At the r2SCAN+rVV10//rev-vdW-DF2 level, the splitting of surface-bound Ta(NH2)Cl4 into surface-bound TaCl4 and NH2 on the nitrogen-terminated (10-11) face of the epsilon phase of TaN (remark: this method puts whole depositions too far uphill; a bond is so stretched that an adsorbate may be little more than its pieces) shows a reaction energy for separately adsorbed reactants and products of -1.11 eV.
According to scalar-relativistic r2SCAN, an isolated pair of neutral Ne and Hf atoms (lowest electronic state found, classical scattering by the repulsive part of the potential, Ne striking Hf at rest, by laboratory energy) (remark: not checked against measurements) has a nuclear stopping cross section at 111 eV of 66.0 eV Å², a nuclear stopping cross section at 334 eV of 118 eV Å², a nuclear stopping cross section at 1113 eV of 206 eV Å² and a nuclear stopping cross section at 3339 eV of 307 eV Å².
At the rev-vdW-DF2 level, platinum adatom on free-standing single-layer 1T-PtSe2 (remark: not checked against measurements) shows an E^f[D^0] with fcc Pt as the Pt reservoir of 2.32 eV, a formation energy in charge state 0 with the chemical potentials at the Pt-rich limit of 2.32 eV and a formation energy in charge state 0 with the chemical potentials at the Se-rich limit of 3.19 eV.
According to CCSD(T)//ωB97X-D3(BJ), the gas-phase ligand exchange SiF4 + Zn(C2H5)2 → SiF3CH2CH3 + Zn(C2H5)F (remark: not checked against measurements) has a 298 K reaction enthalpy of 26.3 kJ mol⁻¹.
At the LAK on r2SCAN geometries level, an O atom (bonded to 1 In, 1 Ga and 2 Zn; 3.41 Å from the defect) at interstitial H (charge +1; as a hydroxyl; nearest metals Zn at 2.4 Å, Ga at 2.5 Å, Zn at 2.7 Å, Zn at 3.3 Å and Zn at 3.3 Å) in low-density amorphous structure of InGaZnO4 at 4.75 grams per cubic centimetre (remark: such values missed their lab check; a learned potential made the glass; includes a lasting rearrangement of the glass) shows a nuclear quadrupole coupling constant C_Q of ¹⁷O of -1.63 MHz.
At the ωB97M-V without VV10//ωB97X-D3(BJ) level, gaseous CrO2Cl(NH2) (name: amidochlorodioxochromium) (remark: not checked against measurements) shows an electronic contribution to the mean static polarizability of 9.63 Å^3.
According to ωB97X-D3(BJ), gaseous VO2Cl (name: chlorodioxovanadium) has a centre-to-ligand V–O distance of 1.563 angstrom, a V–Cl separation of 2.181 angstrom, an angle between the V–Cl and V–O bonds of 121 ° and an O-V-O bond angle of 110 °.
According to transition-state theory on optB88-vdW//r2SCAN+rVV10, 1,2-ethanedithiol adsorbed on amorphous Si3N4 surface with 4.3 NH2 nm⁻² and 4.3 NH nm⁻² (cell footprint 1.16 nm²) (remark: not checked against measurements; one patch of a glass that a learned potential made; the slab has a lower form) has an Arrhenius activation energy of molecular desorption at 250 °C of 0.77 eV, a log10[k_des,mol (s⁻¹)] at 150 °C of 7.2, a log10[k_des,mol (s⁻¹)] at 250 °C of 9.0, a log10[k_des,mol (s⁻¹)] at 350 °C of 10.2 and a log10[k_des,mol (s⁻¹)] at 450 °C of 11.0.
According to HSE06 ΔSCF on r2SCAN+rVV10 geometries, a C atom (in C6H17HfN2; bonded to 2 H, N and C; one of 2 alike) of the adsorbed product of the step O-Hf(NEtMe)3* + H2 → O-HfH(NEtMe)2* + HNEtMe (earlier: Hf(NEtMe)4 binds at O-H and loses NEtMe as HNEtMe) on α-cristobalite SiO2(101) with 4.9 single silanols per nm² (coverage 0.61 per nm²) (remark: its lab check passed, but had no case like this; the product may have lower forms) has a C 1s binding energy (referenced to the vacuum level of the adsorbate-free surface, calibrated to one measured line) of 290.64 eV.
According to DFT-r2SCAN, the nonpolar orthorhombic Pbcn polymorph of HfO2 at an Ca cation fraction of 3.12% and a compensating O-vacancy site fraction of 1.56% (+3% biaxial strain relative to the polar phase's (111) plane, lowest-energy orientation for this phase, one Hf31CaO63 SQS cell) (remark: not checked against measurements) has a relative energy with respect to the ferroelectric Pca2_1 film of 7.6 meV per formula unit.
At the LAK on r2SCAN geometries level, a Ga atom (bonded to 4 O; 3.15 Å from the defect) at interstitial H (charge -1; as H on metal; nearest metals In at 1.8 Å, Zn at 2.2 Å, Zn at 2.9 Å, Zn at 2.9 Å and Ga at 3.1 Å) in amorphous In-Ga-Zn oxide (In:Ga:Zn = 1:3:2) (remark: such values missed their lab check; a learned potential made the glass; usually not the lowest form at this charge; includes a lasting rearrangement of the glass) shows a C_Q (e²qQ/h) of ⁷¹Ga of 17.4 MHz.
According to PBEsol + harmonic transition-state theory on rescaled r2SCAN geometries and vibrations, F hopping between interstitial positions in W (Pm-3n, No. 223) (remark: not checked against measurements) has a log10 diffusivity (m²/s, T = 100 °C) of -15.1, a log10 diffusivity (m²/s, T = 400 °C) of -11.4, a log10 diffusivity (m²/s, T = 800 °C) of -9.6, an activation energy for diffusion from the Arrhenius slope at 400 °C of 0.62 eV and a log10 of the diffusion pre-exponential factor D_0 (m²/s) at 400 °C of -6.7.
According to r2SCAN + Landauer transport, fcc Ir Σ5 (310)[001] symmetric tilt grain boundary with B segregant (interstitial impurity, 1.07 impurity atoms per nm²) (remark: this method missed its lab check on pure metals' clean boundaries; may not be converged) has an excess specific resistance relative to the clean boundary of -0.001 fΩ m², a specific resistance of 0.788 fΩ m², an electron reflection coefficient R (mean) of 61.7 % and a ballistic Landauer conductance per unit area of 0.7832 ×10¹⁵ S/m².
According to r2SCAN+rVV10 + harmonic transition-state theory on rescaled rev-vdW-DF2 geometries and vibrations, inward diffusion of H at the Ru/Si-terminated CsCl-type RuSi(110) surface (from the most stable absorbed state of H at depth ≤ 2.15 Å to that at depth 2.15–4.3 Å, at 1.4 atoms/nm², tunneling ignored) (remark: not checked against measurements) has a lg(k/s⁻¹) at 200 °C of 3.9, a lg(k/s⁻¹) at 300 °C of 5.5 and a lg(k/s⁻¹) at 400 °C of 6.6.
At the r2SCAN+rVV10 level, the reaction Pb (adatom) + Si (top layer) → Pb (top layer) + Si (adatom) (an adatom's exchange into the top layer) on clean Si(001)-2×1, strained by −1.5% in its plane (2.29 nm² cell) shows a ΔZPE of reaction of -0.01 eV.
According to rev-vdW-DF2, adsorbed OH on Hf/N-terminated HfN(100) (remark: the program warned about an electronic state) has a smallest bond length between O of the adsorbate and Hf of the surface of 1.98 angstrom and an O–H bond distance in the adsorbate of 0.96 angstrom.
At the DFT-r2SCAN level, a F-for-O substitution neighboring a N-for-O substitution in HfZrO4 (Pc, No. 7) (polar orthorhombic, (001) cation planes alternating between Hf and Zr, in the -2 charge state, at one O site with 2 Zr–O bonds of 2.04–2.16 Å and 1 Hf–O of 2.13 Å and another with 2 Hf–O of 2.12–2.24 Å and 2 Zr–O of 2.15–2.26 Å) (remark: such values missed their lab check, which had only other elements) shows an initial-state shift in Hf 4f core-electron binding energy (ΔCEBE) from its perfect-crystal value, for a single atom 4.5 Å from the defect center of -0.71 eV and an initial-state shift in Zr 3d core-electron binding energy (ΔCEBE) from its perfect-crystal value, for a single atom 5.4 Å from the defect center of -0.45 eV.
At the rev-vdW-DF2 level, an adlayer of iPr-amd on Co/Si-terminated CoSi2(110) (1.62 nm² cell, iPr-amd: N,N'-diisopropylacetamidinate) (remark: not checked against measurements; a forced packing, past saturation) shows an average formation energy ΔE_form per adsorbed species at 2.5 adsorbates/nm², with gaseous CH4, NH3 and H2 as references of 6.36 eV.
According to DFT-PBEsol, the 4-formula-unit perovskite SrTiO3 cell containing 1 Zn in place of Ti and 1 vacant O site (minimum-energy arrangement among those tried, cell and ions relaxed to zero stress, Cm, pseudocubic directions a ≤ b ≤ c, single-domain state, fixed cell, 0 K) (remark: the same calculation in r2SCAN+rVV10 missed its lab check; the cell is polar, so this may be a frozen ferroelectric's response; omits the quantum motion that keeps real SrTiO3 non-polar) has an average static dielectric constant of 105, an a-axis static dielectric constant of 58.6, an ε_b(0) of 142 and a static permittivity parallel to the c axis of 115.
According to transition-state theory on r2SCAN+rVV10, the reaction C5H7O2* + H2O → Hacac + OH* at a full inhibitor layer of acetylacetone (enol) (bound by Hacac + OH* → C5H7O2* + H2O; 2.0 per nm²) on a-TiO2 (4.1 OH/nm²) (10 Pa gas pressure, 1.46 nm² cell) (remark: this method missed its lab check on layers' densities and losses; one patch of a glass that a learned potential made) has an Arrhenius activation energy at 250 °C, relative to the adsorbed state of 0.68 eV, a lg(A/s⁻¹) for the forward reaction of the adsorbed reactant, T = 250 °C of 12.1, a log10(k/s⁻¹) from the adsorbed state at 250 °C of 5.5, a log10 of the reverse rate constant in s⁻¹ at 250 °C of 11.9, a k_B T² d ln k_des/dT for the gaseous product at 250 °C of 0.73 eV and a log₁₀ of the Arrhenius prefactor for desorption of the gaseous reaction product, in s⁻¹, at 250 °C of 18.4.
According to ωB97M-V//ωB97X-D3(BJ), gaseous TeCl(NHMe) (name: chloro(methylamido)tellurium) (remark: not checked against measurements; spin-contaminated) has an anion VDE of 3.06 eV.
At the r2SCAN+rVV10 level, a parallel bilayer of GaS on H-MoTe2 in AbA CaaC stacking (bottom-up stacking notation, uppercase anions, strained into a commensurate 1×1 cell) (remark: not checked against measurements) shows a theoretical E_gap of 1.1 eV.
At the DFT-PBEsol level, HfO2, tetragonal, S.G. P42/nmc, 6.25% of cation sites occupied by Ti (-3% biaxial strain relative to the polar phase's (001) plane, lowest-energy orientation for this phase, one Hf30Ti2O64 SQS cell) (remark: not checked against measurements; the tetragonal cell is distorted, and is tetragonal only on average) shows a mean high-frequency relative permittivity of 5.21.
According to DFT-r2SCAN, a Zn atom (bonded to 4 O; 3.77 Å from the defect) at an O vacancy (charge 0; the missing O was bonded to 1 Ga and 2 Zn; nearest metals Ga at 1.5 Å, Zn at 1.6 Å, Zn at 2.0 Å, Ga at 3.1 Å and Zn at 3.6 Å) in amorphous Ga-Zn mixed oxide with a molar Ga-to-Zn ratio of 1:2 (remark: not checked against measurements; a learned potential made the glass; with the core hole its sign may differ) has a Zn 1s BE shift (initial state only) vs. mean Zn BE of the defect-free film of 0.11 eV and an initial-state contribution to the Zn 1s binding energy shift, referenced to the same atom with no defect present of -0.12 eV.
According to PBEsol on r2SCAN geometries, Ta_Cu in a-Cu50Ta50 (site-averaged) (remark: not checked against measurements; a learned potential made the glass; only 2 sites gave a value) has a substitutional formation energy referenced to bulk Ta and bulk Cu of 0.65 eV.
At the r2SCAN+rVV10 level, acetylacetone (enol) adsorbed on bare β-Ga2O3(010) (molecularly adsorbed at 0.73 per nm²) (remark: the surface is metastable, as it has a lower form; at best metastable, as a reacted form is lower in r2SCAN+rVV10; a bond of the surface opens) shows an adsorbate net charge from Bader analysis of 0.11 e and a change in vacuum level on adsorption of -0.44 eV.
According to DFT-r2SCAN, an In atom (neighbours O at 2.10, 2.11, 2.13, 2.14 and 2.28 Å; nearest metal Zn at 3.10 Å; 3.76 Å from the defect) at interstitial H (charge +1; as a hydroxyl; nearest metals Ga at 2.3 Å, Ga at 2.5 Å, Ga at 2.6 Å, In at 2.7 Å and In at 3.5 Å) in amorphous InGaZnO_x (In/Ga/Zn molar ratio 2/2/1) (remark: such values missed their lab check, which had only other elements; a learned potential made the glass; includes a lasting rearrangement of the glass; the sign means little, as η is near 1) has a ¹¹⁵In quadrupolar coupling constant C_Q of -164 MHz and a quadrupole asymmetry parameter η of 0.96.
At the transition-state theory on rev-vdW-DF2//r2SCAN+rVV10 level, the reaction [C6H13S]* + RuO4 → [C6H13S]ORuO3* at a full inhibitor layer of hexanethiol (bound by HexSH → C6H13S* + ½ H2; 5.7 per nm²) on pristine Ru(0001) (10 Pa gas pressure, 1.57 nm² cell) (remark: not checked against measurements; each molecule is taken to wait as the bound ion; from a constrained structure, not a true saddle; the adsorbed precursor is ionized, so this holds only at about one per cell; the top may be a constrained point on the way into the layer; with estimated vibrations) shows a log10 of the site-normalized net reaction rate in s⁻¹ at 150 °C, with competing channels neglected of -1.3, a log10 of the site-normalized net reaction rate in s⁻¹ at 250 °C, with competing channels neglected of -1.2 and a log10 of the site-normalized net reaction rate in s⁻¹ at 350 °C, with competing channels neglected of -2.8.
According to DFT (LDA), polar Pca2₁ Hf0.5Zr0.5O2 containing Ca on 3.12% of cation sites together with compensating O-site vacancies on 1.56% of O sites (Zr16Hf15CaO63 SQS (one configuration), (001) film strained biaxially by -1%, collective polarization reversal, anions crossing the cation planes, Pbcm-mediated) (remark: not checked against measurements) has a ferroelectric switching barrier of 145.2 meV per formula unit, an energy offset of the reversed-polarization state from the starting state, without dopant migration of 0.6 meV per formula unit and a P_s = ΔP/2 along the c axis of 65.8 μC/cm².
According to rev-vdW-DF2, the reaction AlH(CH3)* → AlH* + CH3* on Al/Co-terminated CoAl(110) (remark: this method missed its lab check) has an activation energy from the adsorbed reactant of 1.64 eV.
At the DFT-r2SCAN level, interstitial oxygen in amorphous indium gallium zinc oxide (In:Ga:Zn = 1:2:1) (charge 0, as a peroxide ion, with O bonded to Ga at 1.97 Å, Zn at 2.06 Å, and O bonded to In at 2.15 Å, In at 2.16 Å) (remark: a learned potential made the glass) shows a d_O–O of 1.469 angstrom, a highest harmonic vibrational frequency of the defect atoms (host fixed) of 907 cm⁻¹ and a mean atoms-in-molecules (AIM) charge of that oxygen of -0.69 e.
At the dielectric-dependent range-separated hybrid r2SCAN level, Se replacing one Mo atom in an isolated Janus MoSSe monolayer of 2H type (remark: such values missed their lab check) shows a (−1/−2) level relative to the valence band maximum of 2.75 eV, a (−1/−2) level's depth below the conduction band minimum of -0.16 eV and an ε(-1/-2) vs. vacuum of -3.58 eV.